Computed values

monoclinic LiFe(SO4)F (space group P21/c)
functional: r2SCAN+U
E_f: -2.0 eV per atom

Ti3Sn (space group Pm-3n)
functional: DFT-r2SCAN
E_f: -0.3 eV per atom

Al2N (space group P3m1)
functional: DFT-r2SCAN
E_f: -1.0 eV per atom

monoclinic La3MoS6 (space group P21/c)
functional: r2SCAN+rVV10
E_f: -2.0 eV per atom

Ag3GaI4 (space group Cmcm)
functional: r2SCAN+rVV10
E_f: -0.3 eV per atom

monoclinic FeSiO3 (space group C2/c)
functional: r2SCAN+U
E_f: -2.5 eV per atom
experiment: Fe2Si2O6 (ferrosilite, Pbca): formation enthalpy = -2390.4 kJ/mol (298 K)

tetragonal ScRuN (space group P42/mmc)
functional: DFT-r2SCAN
E_f: -0.8 eV per atom

rhombohedral Rb4MnCl6 (space group R-3c)
functional: r2SCAN+U+rVV10
E_f: -2.1 eV per atom

orthorhombic CoPd9Tl2As2 (space group Cmm2)
functional: DFT-r2SCAN
E_f: -0.3 eV per atom

trigonal Al2Mo4O9 (space group P-3c1)
functional: r2SCAN+U
E_f: -2.4 eV per atom

Eu2Si (space group Pnma)
functional: DFT-r2SCAN
E_f: -0.5 eV per atom

tetragonal Mn3Be (space group I4/mmm)
functional: DFT-r2SCAN
E_f: 0.0 eV per atom

monoclinic CuGa3O6 (space group Pc)
functional: DFT-r2SCAN
E_f: -1.7 eV per atom

NiAs-type MnO
functional: DFT-HSE06
E_f: -1.8 eV per atom
experiment: MnO (cubic, Fm-3m): formation enthalpy = -385.1 kJ/mol (298 K)

Tm4LuOsTe4 (space group P-1)
functional: r2SCAN+rVV10
E_f: -1.3 eV per atom

hexagonal RhZrTe4 (space group P63/mmc)
functional: r2SCAN+rVV10
E_f: -0.7 eV per atom

monoclinic Li2Mn4FeAlO8 (space group Cc)
functional: r2SCAN+U
E_f: -2.2 eV per atom

hexagonal BaLa4Si3O13 (space group P63)
functional: DFT-r2SCAN
E_f: -3.5 eV per atom

orthorhombic Sr5CoP4 (space group Pnma)
functional: DFT-r2SCAN
E_f: -1.1 eV per atom

Ni4AlAs3 (space group P-6m2)
functional: DFT-r2SCAN
E_f: -0.3 eV per atom

trigonal Hf3Te7 (space group P-3)
functional: rev-vdW-DF2
E_f: -0.6 eV per atom

monoclinic Na3LaOs2Si2O12 (space group C2)
functional: DFT-HSE06
E_f: -2.0 eV per atom

La2TiAu4O2 (space group Cmce), no spin
functional: DFT-r2SCAN
E_f: -1.6 eV per atom

Cu2AsF (space group P63/mmc)
functional: r2SCAN+rVV10
E_f: -0.5 eV per atom

triclinic CoCu2GeAs3 (space group P-1)
functional: r2SCAN+rVV10
E_f: -0.1 eV per atom

hexagonal MgFeC2 (space group P63/mmc)
functional: DFT-r2SCAN
E_f: 0.3 eV per atom

In2SiTe5 (space group P42/m)
functional: r2SCAN+rVV10
E_f: -0.3 eV per atom

monoclinic LaCu(CO3)2 (space group P21), NM calculation
functional: r2SCAN+rVV10
E_f: -2.0 eV per atom

Co6Ir (space group P63/m)
functional: DFT-r2SCAN
E_f: 0.0 eV per atom

monoclinic BiTaCl8 (space group C2/c)
functional: rev-vdW-DF2
E_f: -1.3 eV per atom

triclinic Ca3Y2Sb4 (space group P-1)
functional: DFT-r2SCAN
E_f: -1.3 eV per atom

monoclinic ScTi3Mn8 (space group C2/m)
functional: DFT-r2SCAN
E_f: -0.1 eV per atom